| crystal | space group | method | result |
|---|---|---|---|
| CaSr3O4 | Cmmm | r²SCAN | second-order elastic constant C11 182 GPa; second-order elastic constant C12 51.1 GPa; second-order elastic constant C13 61.9 GPa; second-order elastic constant C22 191 GPa; second-order elastic constant C23 52.6 GPa; second-order elastic constant C33 179 GPa |
| Al4CuRhSr2 | Amm2 | r²SCAN | theoretical electronic band gap 0.0 eV |
| Ga2Se2S | Imm2 | HSE06 | theoretical electronic band gap 2.4 eV |
| Tl2Pa3Se8 | C2/m | r2SCAN+rVV10 | formation energy relative to the convex hull 72 meV/atom; cohesive energy 4.87 eV per atom; crystal density 6.58 g cm⁻³; heat of formation with spin-orbit effects included -1.250 eV per atom |
| HgAg2Rb3Cl9 | P-3m1 | r2SCAN+rVV10 | wavelength of the dip in R(λ) 590 nm; R at the reflectance dip 1 % |
| CaCrSiO5 | C2/c | HSE06 | largest absolute integrated magnetization in any Cr atomic sphere 1.69 μ_B; largest absolute integrated magnetization in any O atomic sphere 0.13 μ_B |
| TiUK2Se4 | P2/m | r2SCAN+rVV10 | abs(m_spin) on U (SOC) 2.17 μ_B; abs(m_spin) on Ti (SOC) 1.27 μ_B; total m_s (with SOC) 3.90 μB per formula unit |
| Al9Sr3Ba2 | R-3m | r²SCAN | wavelength of the dip in R(λ) 670 nm; R at the reflectance dip 53 % |
| Li2YPuF8 | I-4 | r2SCAN shifted to the HSE06 gap | photon energy at which the direct absorption coefficient reaches 1 μm⁻¹ 4.25 eV; theoretical absorption edge offset above E_g 0.54 eV; photon energy at which the direct absorption coefficient reaches 10 μm⁻¹ 7.73 eV; direct absorption coefficient at 589 nm 0.00 per μm; ideal solar cell efficiency for a 0.5 μm thick absorber with direct absorption only 0.1 % |
| AcTeF | P63/mmc | r2SCAN+SOC | spin splitting of the valence band 0.00 meV; α (VB spin splitting) 0.00 eV Å; magnitude of the conduction-band spin splitting 0.00 meV; CB spin-splitting coefficient α 0.00 eV Å |
| ScFeZn4 | F-43m | r²SCAN | absorptive part of the interband relative permittivity at 3 eV 16; absorptive part of the interband relative permittivity at 5 eV 11 |
| DyMnGe | Pnma | r²SCAN | volume-normalised absorption cross-section of a small spherical particle in water over 400–700 nm 15 μm²/μm³; volume-normalised absorption cross-section of a small spherical particle in water over 700–1350 nm 5.4 μm²/μm³ |